Computed values

HSE06 on r²SCAN+rVV10 geometries gives monolayer WSe2 on a polar monolayer of α-In2Se3-type In2S3 (2×2 on √3×√3 cells, rotated by 30°, the polar layer strained to fit, the polar layer's dipole away from WSe2, which lies on its sixfold side) (remark: not checked against measurements) a calculated band gap of 0.16 eV.
r²SCAN predicts that a Si dangling bond (three Si back bonds) near the interface of Al$_2$O$_3$/SiO$_2$/Si(001) (at a depth of 0.7 Å in Si, measured from interface 4 between its lower (001) face and SiO$_2$) (remark: one site in one model; one charge is only metastable; the same calculation in HSE06 failed its lab check) has a transition level above valence band of Si (+1/0) of -0.23 eV.
GGA-PBEsol gives ZrNiAl [P-62m] (r2SCAN structure) a ballistic conductance per area (across the (0001) plane) of 0.569 ×10¹⁵ S/m², a ballistic conductance per area (across the (10-10) plane) of 0.129 ×10¹⁵ S/m², a ballistic conductance per area (across the (11-20) plane) of 0.130 ×10¹⁵ S/m² and a ballistic conductance per area (across the (10-11) plane) of 0.495 ×10¹⁵ S/m².
scalar-relativistic r²SCAN predicts that a single gas-phase pair of neutral Si and Sc atoms (collision: head-on, energy: CM frame, electronic state: lowest found) (remark: not checked against measurements) has a distance of closest approach (at 1000 eV) of 0.4349 Å and a distance of closest approach (at 3000 eV) of 0.2785 Å.
HSE predicts that a substitutional Fe impurity at the Ga site (FeGa) in wurtzite GaN (spin state with total moment 5 μB for defect charge 0 and 4 μB for defect charge -1) (remark: this level is far from its measurements) has a transition level above valence band (0/-1) of 2.72 eV and a transition level below conduction band (0/-1) of 0.49 eV. When GaN (P63mc) is measured, the defect level below the conduction band is 0.5 eV (for Fe, acceptor-like trap, approximate). When GaN (wurtzite, P63mc) is measured, the defect level below the conduction band is 0.7 eV (for Fe, deep acceptor).
r²SCAN gives a single Cl-for-O substitution in an amorphous oxide with cation composition In:Ga:Zn = 2:3:1 (charge -1, as a chloride ion, with two electrons trapped near it, with Cl bonded to Ga at 2.35 Å, Zn at 2.39 Å, In at 2.56 Å) (remark: a learned potential made the glass; in a larger cell the conduction band may take its electrons) a highest harmonic wavenumber of the defect's atoms, with the host held of 326 cm-1 and a Bader charge of that Cl of -0.66 e.
transition-state theory on ωB97M-V//r²SCAN+rVV10 gives the reaction O-H* + SiMe2(NMe2)2 → O-SiMe2(NMe2)* + HNMe2 (SiMe2(NMe2)2 = bis(dimethylamino)dimethylsilane) on methylated amorphous SiO$_2$ as a model for SiOCH, with 2.8 Si–CH$_3$ nm⁻² and 1.4 OH nm⁻² (10 Pa gas pressure, 1.45 nm² cell) (remark: r2SCAN+rVV10 missed its lab check on sticking probabilities; one patch of a glass that a learned potential made; the slab may have a lower form) a Arrhenius activation energy of the reaction from the adsorbed state (250 °C) of 0.56 eV, a log10 of the rate constant of the reaction from the adsorbed state in s⁻¹ (250 °C) of 5.7, a log10 of the reverse rate constant in s⁻¹ (250 °C) of -0.7 and a log10 of the reaction probability per collision (250 °C) of -4.8.
LAK ΔSCF on r²SCAN geometries gives an O atom (neighbours Zn at 1.97 Å (which has 4 O), Zn at 1.98 Å (4 O), In at 2.09 Å (5 O), Zn at 2.37 Å (4 O); 2.52 Å from the defect) at an O vacancy holding one H (charge +1; as H on metal; the missing O was bonded to 1 In and 3 Zn; nearest metals Zn at 1.9 Å, Zn at 2.0 Å, In at 2.3 Å, Zn at 2.4 Å and Zn at 3.1 Å) in a-InZnO (In:Zn = 1:3) (remark: not checked against measurements; a learned potential made the glass; without the cell's charged background, about 0.2 eV higher per unit of positive charge) a core-level O 1s binding-energy shift (relative to its element's mean in the defect-free film) of 0.13 eV.
r²SCAN-D4//ωB97X-D3(BJ) (ωB97X-V for some structures) gives the gas-phase oxidative addition Ru(PhEt) + HI → RuH(PhEt)I (PhEt: ethylbenzene) (remark: the same calculation in ωB97M-V missed its lab check on transition metals' reaction enthalpies) a reaction enthalpy at 298 K of -292.0 kJ/mol.
transition-state theory with Eckart tunneling on ωB97M-V//ωB97X-D3(BJ) predicts that the metathesis reaction TiI₄ + SiH₂Cl₂ → TiHI₃ + SiHCl₂I in the gas phase (remark: not checked against measurements) has a log10 of the reaction probability per collision (100 °C, high-pressure limit) of -21.3, a log10 of the reaction probability per collision (200 °C, high-pressure limit) of -17.9, a log10 of the reaction probability per collision (300 °C, high-pressure limit) of -15.7 and a log10 of the reaction probability per collision (400 °C, high-pressure limit) of -14.1.
transition-state theory on r²SCAN+rVV10 (no better than guessing on published processes) gives the initial uptake of (cyclopentadienyl)trimethoxohafnium after the inhibitor bis(dimethylamino)dimethylsilane (100 Pa; a layer with a one-molecule gap in each cell wherever it stays) on bare W(110) versus amorphous Si3N4 with 4.3 NH2 and 4.3 NH per nm² (precursor at 10 Pa) (remark: this method missed its lab check on sticking probabilities; first steps on ideal surfaces, not a film's selectivity; one patch of a glass that a learned potential made; the slab has a lower form; this approach missed its lab check on selectivity; uptake on W(110) may be too high) a log10 of the uptake rate on W(110) over that on Si3N4 (150 °C) of 3.4, a log10 of the uptake rate on W(110) over that on Si3N4 (250 °C) of 3.9 and a log10 of the uptake rate on W(110) over that on Si3N4 (350 °C) of 4.6.
PBE0-D3(BJ)/SMD//B3LYP-D4 gives the aqueous oxidation of the Ge-Si bond of GeH-Si at a corner of a ten-atom cage cut from silicon and capped with H, as on a (111) face, with Si elsewhere (a cluster model of SiGe) by H2O2 (multistep oxidation in 1 M etchant with 3 extra explicit solvent waters) (remark: this method missed its lab check; in ωB97M-V/SMD it lies below a neighboring minimum, so is no barrier from that side) a Gibbs energy of the first transition state relative to the separated reactants (Si-O forms and 2 H transfers, 25 °C) of 86.7 kJ/mol.